DFT results

Calculations on orthorhombic Sb2Se3 (Pnma, No. 62) (carriers: electrons) with HSE06 without spin-orbit coupling, at 300 K yield a conduction-band density of states mass from HSE06 neglecting spin-orbit interaction of 1.28 m_0.